Simulation summary

formula	system	functional	remark	result
bare Mo(110) slab	tricarbonyl(trimethylenemethane)ruthenium adsorbed on a full inhibitor layer of trimethoxy(propyl)silane (bound by Si(nPr)(OMe)3 → SiC5H13O2* + CH2O* + ½ H2; 2.0 per nm²), cell footprint 1.54 nm²	transition-state theory on optB88-vdW//r2SCAN+rVV10	not checked against measurements; with estimated vibrations	Arrhenius activation energy of molecular desorption at 250 °C 0.73 eV; log10 k_des (k_des in s⁻¹) for desorption of the intact molecule at 150 °C 8.8; log10 k_des (k_des in s⁻¹) for desorption of the intact molecule at 250 °C 10.5; log10 k_des (k_des in s⁻¹) for desorption of the intact molecule at 350 °C 11.6
dried amorphous SiO₂ with 1.4 × 10¹⁴ free OH/cm² and strained, exposed surface Si	SiCl4 adsorbed, cell footprint 1.45 nm²	transition-state theory on r2SCAN+rVV10	not checked against measurements; one patch of a glass that a learned potential made; the slab has a lower form	Arrhenius activation energy of molecular desorption at 250 °C 0.45 eV; log10 of the desorption prefactor of the molecularly adsorbed species in s⁻¹ at 250 °C 15.9; log10 k_des (k_des in s⁻¹) for desorption of the intact molecule at 150 °C 10.5; log10 k_des (k_des in s⁻¹) for desorption of the intact molecule at 250 °C 11.6; log10 k_des (k_des in s⁻¹) for desorption of the intact molecule at 350 °C 12.2; log10 k_des (k_des in s⁻¹) for desorption of the intact molecule at 450 °C 12.7
OH-terminated amorphous Ta₂O₅ (4.7 OH nm⁻²)	bis(acetylacetonato)dicarbonylruthenium adsorbed, cell footprint 1.27 nm²	transition-state theory on r2SCAN+rVV10	not checked against measurements; crowded by its periodic images; one patch of a glass that a learned potential made; the slab has a lower form	Arrhenius activation energy of molecular desorption at 250 °C 1.64 eV; log10 of the desorption prefactor of the molecularly adsorbed species in s⁻¹ at 250 °C 21.3; log10 k_des (k_des in s⁻¹) for desorption of the intact molecule at 150 °C 1.8; log10 k_des (k_des in s⁻¹) for desorption of the intact molecule at 250 °C 5.5; log10 k_des (k_des in s⁻¹) for desorption of the intact molecule at 350 °C 8.0; log10 k_des (k_des in s⁻¹) for desorption of the intact molecule at 450 °C 9.9
bare W(110)	trichloro(cyclopentadienyl)hafnium adsorbed on a full inhibitor layer of aniline (bound by aniline → C6H6N* + ½ H2; 2.0 per nm²), less one molecule per cell,, 1.48 nm² cell	transition-state theory on rev-vdW-DF2//r2SCAN+rVV10	not checked against measurements; with estimated vibrations	Arrhenius activation energy of molecular desorption at 250 °C 2.24 eV; log10 k_des (k_des in s⁻¹) for desorption of the intact molecule at 150 °C -8.0; log10 k_des (k_des in s⁻¹) for desorption of the intact molecule at 250 °C -2.9; log10 k_des (k_des in s⁻¹) for desorption of the intact molecule at 350 °C 0.6
amorphous Si₃N₄, surface groups: 4.3 NH₂/nm² + 4.3 NH/nm²	tetrakis(dimethylamido)hafnium adsorbed on a full inhibitor layer of 1,2,4-triazole (bound by triazole + NH2* → C2H2N3* + NH3; 3.4 per nm²), cell footprint 1.16 nm²	transition-state theory on optB88-vdW//r2SCAN+rVV10	not checked against measurements; one patch of a glass that a learned potential made; the slab has a lower form; with estimated vibrations	Arrhenius activation energy of molecular desorption at 250 °C 1.29 eV; log10 k_des (k_des in s⁻¹) for desorption of the intact molecule at 150 °C 8.2; log10 k_des (k_des in s⁻¹) for desorption of the intact molecule at 250 °C 11.2
bare Co(0001) slab	MoO2Cl2 adsorbed on a full inhibitor layer of aniline (bound by aniline → C6H6N* + ½ H2; 2.0 per nm²), cell footprint 1.47 nm²	transition-state theory on rev-vdW-DF2//r2SCAN+rVV10	not checked against measurements; the inhibitors move aside, over an unknown barrier; with estimated vibrations	Arrhenius activation energy of molecular desorption at 400 °C 1.23 eV; log10 k_des (k_des in s⁻¹) for desorption of the intact molecule at 250 °C 5.4; log10 k_des (k_des in s⁻¹) for desorption of the intact molecule at 400 °C 8.0; log10 k_des (k_des in s⁻¹) for desorption of the intact molecule at 550 °C 9.7
OH-terminated amorphous Al₂O₃ (7.2 OH nm⁻²)	MoO2Br2 adsorbed on a full inhibitor layer of bis(dimethylamino)dimethylsilane (bound by SiMe2(NMe2)2 + H* → SiC4H12N* + C2H7N; 1.8 per nm²), less one molecule per cell,, cell footprint 1.11 nm²	transition-state theory on HSE06-D3(BJ)//r2SCAN+rVV10	not checked against measurements; one patch of a glass that a learned potential made; the slab has a lower form; with estimated vibrations	Arrhenius activation energy of molecular desorption at 400 °C 1.70 eV; log10 k_des (k_des in s⁻¹) for desorption of the intact molecule at 250 °C 2.1; log10 k_des (k_des in s⁻¹) for desorption of the intact molecule at 400 °C 5.7; log10 k_des (k_des in s⁻¹) for desorption of the intact molecule at 550 °C 8.0
amorphous HfO2 with 6.7 OH per nm²	HfCl4 adsorbed on a full inhibitor layer of aniline (bound by aniline + OH* → C6H6N* + H2O; 4.2 per nm²), less one molecule per cell,, 1.19 nm² cell	transition-state theory on ωB97M-V//r2SCAN+rVV10	not checked against measurements; it binds more strongly between the inhibitors; one patch of a glass that a learned potential made; rates may be too high at low temperature; with estimated vibrations	Arrhenius activation energy of molecular desorption at 250 °C 0.93 eV; log10 k_des (k_des in s⁻¹) for desorption of the intact molecule at 150 °C 7.5; log10 k_des (k_des in s⁻¹) for desorption of the intact molecule at 250 °C 9.6; log10 k_des (k_des in s⁻¹) for desorption of the intact molecule at 350 °C 11.1
bare Cu(100) slab	MoOCl4 adsorbed, cell footprint 1.01 nm²	transition-state theory on r2SCAN+rVV10	a structure isn't fully relaxed	Arrhenius activation energy of molecular desorption at 250 °C 3.55 eV; log10 of the desorption prefactor of the molecularly adsorbed species in s⁻¹ at 250 °C 17.4; log10 k_des (k_des in s⁻¹) for desorption of the intact molecule at 150 °C -24.9; log10 k_des (k_des in s⁻¹) for desorption of the intact molecule at 250 °C -16.8; log10 k_des (k_des in s⁻¹) for desorption of the intact molecule at 350 °C -11.3; log10 k_des (k_des in s⁻¹) for desorption of the intact molecule at 450 °C -7.4
bare TiN(100)	bis(ethylcyclopentadienyl)ruthenium adsorbed on a full inhibitor layer of pyrrole (bound by pyrrole → C4H4N* + ½ H2; 3.9 per nm²), less one molecule per cell,, 1.78 nm² cell	transition-state theory on r2SCAN+rVV10	not checked against measurements; the adsorbed precursor has a lower state, perhaps behind a barrier; the inhibitors move aside, over an unknown barrier; with estimated vibrations	Arrhenius activation energy of molecular desorption at 250 °C 1.02 eV; log10 of the desorption prefactor of the molecularly adsorbed species in s⁻¹ at 250 °C 18.2; log10 k_des (k_des in s⁻¹) for desorption of the intact molecule at 150 °C 6.1; log10 k_des (k_des in s⁻¹) for desorption of the intact molecule at 250 °C 8.4; log10 k_des (k_des in s⁻¹) for desorption of the intact molecule at 350 °C 10.0
Ru(0001), with a quarter layer of O in hcp hollows (2×2)	HfCl4 adsorbed, 1.01 nm² cell	transition-state theory on optB88-vdW//r2SCAN+rVV10	not checked against measurements	Arrhenius activation energy of molecular desorption at 250 °C 2.23 eV; log10 k_des (k_des in s⁻¹) for desorption of the intact molecule at 150 °C -9.6; log10 k_des (k_des in s⁻¹) for desorption of the intact molecule at 250 °C -4.5; log10 k_des (k_des in s⁻¹) for desorption of the intact molecule at 350 °C -1.1; log10 k_des (k_des in s⁻¹) for desorption of the intact molecule at 450 °C 1.3